Computed values

Q: What does transition-state theory on rev-vdW-DF2//r²SCAN+rVV10 give for the reaction [C8H17S]* + HfCl4 → Cl* + [C8H17S]HfCl3 at a full inhibitor layer of 1-octanethiol (bound by OctSH → C8H17S* + ½ H2; 6.1 per nm²) on W (110), bare (lateral cell area 1.48 nm², under 10 Pa of gas) (remark: not checked against measurements; from a constrained structure, not a true saddle; the top may be a constrained point on the way into the layer; with estimated vibrations)?
A: The log10 of the rate constant from the adsorbed state in s⁻¹ at 250 °C is -41.8.

Q: What does transition-state theory on ωB97M-V//r²SCAN+rVV10 give for bis(ethylbenzene)molybdenum adsorbed on a-HfO2 with an OH site density of 6.7 sites/nm² (lateral cell area 1.19 nm², under 10 Pa of gas) (remark: not checked against measurements; crowded by its periodic images; one patch of a glass that a learned potential made)?
A: The log10 of the equilibrium fractional coverage by the intact molecule at 250 °C, ignoring reactions is -0.3.

Q: What does transition-state theory on r²SCAN+rVV10 give for the reaction [C5H8O2]H* + RuO4 → [C5H8O2]ORuO2(OH)* at a full inhibitor layer of pivalic acid (bound by tBuCOOH → C5H9O2* + ½ H2; 3.9 per nm²) on pristine (100) surface of TiN (lateral cell area 1.78 nm², under 10 Pa of gas) (remark: not checked against measurements; an unconfirmed saddle; each molecule is taken to wait as the bound ion; its electronic state is in doubt; the adsorbed precursor is ionized, so this holds only at about one per cell; the reference layer relaxed to a lower form; with estimated vibrations)?
A: The log10(A / s⁻¹) for the reaction from the adsorbed state at 250 °C is 10.8 and the log10 of the rate constant from the adsorbed state in s⁻¹ at 250 °C is -3.5.

Task: estimate the transition-state theory on r²SCAN+rVV10 result for the reaction N-H* + Hf(MeCp)2Me(OMe) → N-Hf(MeCp)2Me* + MeOH (Hf(MeCp)2Me(OMe) = methoxo(methyl)bis(methylcyclopentadienyl)hafnium) on NH2-terminated α-cristobalite SiO2(101) (4.9 NH2/nm²) (lateral cell area 1.63 nm², under 10 Pa of gas) (remark: this method missed its lab check on sticking probabilities; the slab has a lower form; the surface is metastable, as it has a lower form).
Answer: Arrhenius parameter Ea for the rate constant from the adsorbed state at 250 °C 1.16 eV, log10(A / s⁻¹) for the reaction from the adsorbed state at 250 °C 10.0, log10 of the rate constant from the adsorbed state in s⁻¹ at 250 °C -1.2, log10(k_rev/s⁻¹) at 250 °C 12.9 and log10 of the reactive sticking coefficient at 250 °C -11.6